First-principles data

We ran GGA-PBEsol on Ni$_{2}$LaZnAs$_{2}$ in #164 and found that its near-Fermi-level density of states (DOS, window half-width ≈ 0.2 eV) is 0.605 states/eV per atom, its polycrystalline shear modulus in the Voigt-Reuss-Hill approximation is 43.19 GPa, its Hill-averaged Young's modulus is 115.7 GPa, its elastic constant C$_{11}$ is 210.2 GPa, its elastic constant C$_{12}$ is 87.16 GPa and its elastic constant C$_{13}$ is 77.67 GPa.